DFT results

[HSE06 on r²SCAN geometries] a-InGaZnO4 (low density, 4.75 g/cc), O atom (bonded to 2 In and 1 Ga at 1.84 to 2.13 Å), pristine, quenched model 4 (remark: such values missed their lab check; a learned potential made the glass): C_Q(¹⁷O) = 4.77 MHz
[rev-vdW-DF2] Rh(CH3C(CH2)CH3)(PF3)2 adsorbed on Al/Rh-terminated RhAl(110) (remark: this method missed its lab check; a bond is so stretched that an adsorbate may be little more than its pieces; some starts fell apart, so it may be short-lived): formation energy referenced to solid Rh and gas-phase CH4, HF, PH3 and H2 = -2.44 eV
[transition-state theory on HSE06-D3(BJ)//r²SCAN+rVV10] amorphous Si3N4, surface groups: 4.3 NH2/nm² + 4.3 NH/nm², tetrakis(dimethylamido)hafnium adsorbed on a full inhibitor layer of 1,2,4-triazole (bound by triazole + NH2* → C2H2N3* + NH3; 3.4 per nm²), cell footprint 1.16 nm², gas pressure set to 10 Pa (remark: not checked against measurements; one patch of a glass that a learned potential made; the slab has a lower form; with estimated vibrations): log10 θ_mol,eq (fractional, non-reactive) at 250 °C = -9.3
[TASK on r²SCAN geometries] Si3Ge in the P-4m2 structure with 6.25% substitution of Ge by Sb (7.5×10²⁰ cm⁻³), periodically doped ordered alloy, neutral impurities, r2SCAN cell parameters from before doping, excluding SOC (remark: the same calculation in HSE06 missed its lab check; the sampled k-points may miss some valleys): Fermi level position above the VBM = 1.187 eV, m*_e,opt = 0.432 m_0, ħω_p = 1.55 eV
[r²SCAN+rVV10] hydroxylated monoclinic ZrO2 (-111) surface with a bridging OH density of 4.5 nm⁻², MoCl5 adsorbed on a full inhibitor layer of acetic acid (bound by AcOH + OH* → C2H3O2* + H2O; 4.5 per nm²), in-plane cell area 1.33 nm²: closest approach of the molecule's Cl to any surface Zr atom = 3.57 Å, height of the precursor Mo atom above the topmost heavy atom of the undisturbed layer = 1.4 Å, q_Bader of the adsorbed molecule = -0.05 e
[r2SCAN] Ru (P63/mmc), interstitial Cl, another low site, Cl next to 4 Ru, 1.50 Å from the nearest ideal Ru site: energy quantum of the softest of the three localised chlorine vibrations with the host held fixed = 58 meV, second-lowest of the three local vibrational mode energies of Cl (host atoms fixed) = 58 meV, highest vibrational mode energy ħω of Cl (host atoms fixed) = 66 meV
[r²SCAN+rVV10//rev-vdW-DF2] CH2CHC(ads) on the mixed Mo–Si termination of tetragonal MoSi2(110) (remark: the same calculation in rev-vdW-DF2 missed its lab check): reaction energy of formation from gaseous CH4 and gaseous H2 = 2.73 eV
[rev-vdW-DF2 on r²SCAN+rVV10 geometries] organosilicate glass (SiCOH) with CH3/Si = 1/3 (Si30C10O55H30 model), reaction Si-CH3 + HCl → Si-Cl + CH4 of one molecule with one Si-CH3 bond, representative scissile bond of 1.83 Å, attacked Si center bearing 3 O and 1 C, departing C bearing 3 H and 1 Si, angled 110°, 110° and 112° from that bond (remark: not checked against measurements; the glass is a bond-switching model): E(pre-reaction complex) − E(empty glass) − E(free molecule) = -0.05 eV
[HSE06 on r²SCAN geometries] non-crystalline In–Ga–Zn oxide with [In]:[Ga]:[Zn] = 1:1:2, Ga atom (bonded to 4 O; 3.56 Å from the defect) at an O vacancy holding two H (charge +2; as one H on metal and a hydroxyl; the missing O was bonded to 1 In, 1 Ga and 2 Zn; nearest metals In at 2.0 Å, Zn at 2.2 Å, Zn at 2.4 Å, Ga at 2.6 Å and Zn at 3.5 Å) (remark: such values missed their lab check; a learned potential made the glass; includes a lasting rearrangement of the glass): quadrupole interaction constant C_Q of the ⁷¹Ga nucleus = 26.8 MHz
[rev-vdW-DF2] C6* ring-to-chain transformation on the (321) surface of molybdenum, chain-C6: a chain of bare carbon atoms, ring-C6: a ring of bare carbon atoms (remark: this method missed its lab check): barrier height from the adsorbed reactant to the transition state = 0.45 eV
[B2GP-PLYP-D3(BJ)//ωB97X-D3(BJ)] gaseous Ga(SH), name: (sulfanyl)gallium (remark: not checked against measurements): first vertical ionization energy = 8.84 eV, first adiabatic ionization energy = 8.84 eV, vertical EA = 0.15 eV, AEA = 0.25 eV, vertical detachment energy of the anion = 0.29 eV
[HSE06 on r²SCAN geometries] non-crystalline In–Ga–Zn oxide with [In]:[Ga]:[Zn] = 1:3:2, Ga atom (neighbours O at 1.79, 1.79 and 1.83 Å; nearest metal In at 2.90 Å; 2.42 Å from the defect) at an O vacancy (charge +1; the missing O was bonded to 2 Ga and 1 Zn; nearest metals Zn at 2.0 Å, Ga at 2.3 Å, Ga at 2.4 Å, Ga at 3.0 Å and In at 3.4 Å) (remark: a learned potential made the glass; this form is never the stable one in HSE06): atomic s spin population ρ_s in the PAW sphere = 0.041 electrons, p-projected spin density integrated over the atomic PAW sphere = 0.065 electrons, d-projected spin population within the atomic PAW sphere = 0.018 electrons
[transition-state theory with Eckart tunneling on ωB97M-V//ωB97X-D3(BJ)] gas-phase reaction Si(CH3)3(NHSi(CH3)3) + SiF(OSiH3)3 → SiF(CH3)3 + Si(CH3)3(NHSi(OSiH3)3), second reactant: a molecular model of a fluoride; surface modeled: silica (remark: not checked against measurements; part of the path wasn't followed, so the barrier may be higher): log10 of the per-collision reaction probability at 100 °C in the high-pressure limit = -21.8, log10 of the per-collision reaction probability at 200 °C in the high-pressure limit = -19.2, log10 of the per-collision reaction probability at 300 °C in the high-pressure limit = -17.4, log10 of the per-collision reaction probability at 400 °C in the high-pressure limit = -16.1
[RPBE] Au (Fm-3m), Ru on Au's site: site-projected magnetic moment at the solute, μ_solute = 0.0 μ_B, defect-induced magnetic moment change ΔM = 0.0 μ_B
[HSE06 + Boltzmann transport with a constant relaxation time] RbGa7 (R-3m), structure optimized with r2SCAN (remark: the same calculation in r2SCAN missed its lab check on Hall coefficients for a constant mean free path; a component's sign depends on the scattering that is assumed; so anisotropic that a polycrystal's value can lie far from the mean): low-field Hall coefficient R_0 for H ∥ a at T = 295 K = -35.3 ×10⁻¹⁰ m³/C, low-field ordinary Hall coefficient R_H at 295 K for B ∥ c = 24.4 ×10⁻¹⁰ m³/C, ordinary Hall effect (OHE) coefficient averaged over orientations at 295 K (weak field, negative for electrons) = -15.4 ×10⁻¹⁰ m³/C
[PBEsol] TiSi2 (Fddd), C54, b < a < c, uniaxial strain ⊥ (100), transverse lattice vectors fixed: σ_true at 15% tensile strain = 24.2 GPa, σ_true at 15.4% tensile strain = 23.8 GPa, σ_true at 15.8% tensile strain = 20.9 GPa, σ_true at 16.5% tensile strain = 18.5 GPa, σ_true at 18% tensile strain = 16.6 GPa
[harmonic transition-state theory on r²SCAN+rVV10//rev-vdW-DF2] the reaction CH3NH2* → CH3* + NH2* on Si-terminated ZrSi2(021) (axes c < a < b) (remark: the same calculation in rev-vdW-DF2 missed its lab check on barriers): 200 °C forward rate constant, log10(k/s⁻¹) = 1.3, 300 °C forward rate constant, log10(k/s⁻¹) = 3.6, 400 °C forward rate constant, log10(k/s⁻¹) = 5.3, log10 of the reverse rate constant in s⁻¹ at 300 °C, per site at unit coverages = -15.1, log10 of the fraction of gas-phase collisions with the surface that lead to reaction at 300 °C = -3.9
[r²SCAN+rVV10] otherwise hydrogen-covered silicon (110) face, gain peak (mostly the scissor of NH2 bonded to Si) in the infrared difference spectrum (after less before, reacting groups only, field normal to the surface, 20 cm-1 line width) of the step NH3(g) → NH2* + H* (at two bonded surface atoms (bare Si and bare Si)), 1.3 nm² per periodic cell (remark: not checked against measurements; this method's intensities are noisy on Si and Ge, and weak ones by twofold or more; the product may have lower forms): gain in integrated IR intensity per cell, taken as that of one line of matching height = 8.1 km/mol
[PBE0-D3(BJ)] gas-phase reaction SiHMe(OEt)2 + NH3 → SiH(NH2)(OEt)2 + CH4: reaction enthalpy ΔH_r at T = 298 K = -63.0 kJ/mol, reaction entropy at 298 K and 1 bar = -6 J/(mol K)
[HSE06 ΔSCF on r²SCAN+rVV10 geometries] HfO2(-111) (monoclinic, fluorinated, F coverage 18.3 nm⁻²), C atom (bonded to 3 H and Si; one of 3 alike) of intact adsorbed SiMe3(NMe2), 0.76 nm⁻² coverage (remark: not checked against measurements; the surface is metastable, as it has a lower form; a bond of the surface opens): C 1s core-level shift relative to C bonded to 3 H and one Si in gas-phase SiMe3(NMe2) = 1.65 eV
[HSE06 on r²SCAN geometries] GaN (P6_3mc), substitutional Sn on the Ga site at a pure-screw threading dislocation (b = c), b = [0001], line direction [0001], lowest-energy core found, one defect every 10.4 Å along the line (remark: not checked against measurements): lowest-formation-energy charge state in the dislocation core, E_F at midgap = 1 e, equilibrium charge state q in the bulk for E_F = E_VBM + E_g/2 = 1 e, charge transition level ε(+1/-1) at the dislocation core, relative to the bulk VBM = 2.49 eV
[rev-vdW-DF2//r²SCAN+rVV10] SiMe3Cl adsorbed on chlorinated rutile TiO2(110), with 2.6 terminal Cl and 2.6 bridging Cl per nm², non-dissociative adsorption, θ = 0.87 nm⁻² (remark: not checked against measurements; depends on the slab's thickness): E_ad (negative values indicate attraction to the surface) = -0.69 eV
[r²SCAN+rVV10] α-cristobalite SiO2(101) slab bearing 4.9 single silanols (≡Si-OH) per square nanometer of surface, gain peak (mostly the bend of OH bonded to Si) in the infrared difference spectrum (after less before, reacting groups only, field normal to the surface, 20 cm-1 line width) of the step O-SiH2I* + H2O → O-SiH2(OH)* + HI (earlier: SiH2I2 binds at O-H and loses I as HI), 1.6 nm² per periodic cell (remark: such values missed their lab check in r2SCAN+rVV10; the product may have lower forms): harmonic vibrational wavenumber ν̃ = 1112 1/cm
[rev-vdW-DF2] an adlayer of CHC on Ni/Si-terminated NiSi(111), 1.16 nm² cell (remark: not checked against measurements; the surface itself rearranges): average formation energy per adsorbate with respect to CH4 and H2 gases, 2.6 adsorbates/nm² = 2.83 eV, average formation energy per adsorbate with respect to CH4 and H2 gases, 4.3 adsorbates/nm² = 3.01 eV, average formation energy per adsorbate with respect to CH4 and H2 gases, 5.2 adsorbates/nm² = 3.14 eV, average formation energy per adsorbate with respect to CH4 and H2 gases, 6.0 adsorbates/nm² = 3.24 eV, average formation energy per adsorbate with respect to CH4 and H2 gases, 6.9 adsorbates/nm² = 3.38 eV, average formation energy per adsorbate with respect to CH4 and H2 gases, 9.5 adsorbates/nm² = 3.68 eV
[ωB97X-D3(BJ)] gaseous Ru(PF3)3⁻, doublet, anion of: tris(trifluorophosphine)ruthenium: Hirshfeld charge on Ru = -0.10 e, least positive Hirshfeld charge on one trifluorophosphine ligand = -0.33 e, most positive Hirshfeld charge on one trifluorophosphine ligand = -0.25 e, integrated spin density on the Ru atom (Hirshfeld partitioning) = 0.68, lowest Hirshfeld spin population on one trifluorophosphine ligand = 0.10, highest Hirshfeld spin population on one trifluorophosphine ligand = 0.13
[B2GP-PLYP-D3(BJ)//ωB97X-D3(BJ)] gaseous Bi(OMe)3, name: trimethoxobismuth (remark: not checked against measurements): first vertical ionization energy = 9.84 eV, first adiabatic ionization energy = 8.89 eV, AEA = 0.67 eV, vertical detachment energy of the anion = 2.25 eV
[scalar-relativistic PBE0] isolated neutral K–Sn atom pair, zero of energy at infinitely separated atoms, lowest electronic state obtained (remark: not checked against measurements): interaction energy at a separation of 0.25 Å = 9857.2 eV, interaction energy at a separation of 0.3 Å = 6542.0 eV, interaction energy at a separation of 0.35 Å = 4413.0 eV, interaction energy at a separation of 0.4 Å = 3100.5 eV, interaction energy at a separation of 0.45 Å = 2252.8 eV, interaction energy at a separation of 0.5 Å = 1685.1 eV
[r²SCAN+rVV10] Ca-doped m-ZrO2 (P21/c), 3.12 cat% Ca, with 1.56% compensating O vacancies, 0% biaxial strain relative to the polar phase's (001) plane, lowest-energy orientation for this phase, one Zr31CaO63 SQS cell: ECN of Ca = 5.9, average bond length of Ca = 2.274 Å, ECN of Zr = 6.6, average bond length of Zr = 2.138 Å, ECN of O = 3.4, average bond length of O = 2.140 Å
[B3LYP-D4/C-PCM] third intermediate in the aqueous cleavage of the Si-O bond of Si-OH at a corner of the cage Si4O6, whose other corners bear H (a cluster model of SiO2) by F⁻, 3 further explicit waters, etchant at 1 mol/L, associative path; at this point: adduct: r(Si–O_leaving) = 1.996 Å, length of the new Si-F bond = 1.706 Å, angle between the newly bound group and the leaving group at the reaction center = 85 deg
[ωB97M-V//r²SCAN+rVV10] acetic acid adsorbed on hydroxylated α-Al2O3(0001), with 15.3 bridging OH per nm², non-dissociative adsorption, θ = 0.73 nm⁻² (remark: not checked against measurements): E_ad (negative values indicate attraction to the surface) = -0.95 eV
[rev-vdW-DF2] Ti(cyclo[CCHCHCHCH])(CH3)2Cp adsorbed on Al-terminated Al3Ti(110) (remark: this method missed its lab check): energy of formation from Ti(s), CH4(g) and H2(g) = 10.99 eV
[PBE0-D3(BJ)//ωB97X-D3(BJ)] gas-phase dissociative ionization e⁻ + Cu(nacnac)(NH3) → Cu(nacnac)⁺ + NH3 + 2 e⁻, nacnac: N,N'-dimethyl-2,4-pentanediiminato (remark: not checked against measurements): thermochemical threshold E_th(0 K) = 7.36 eV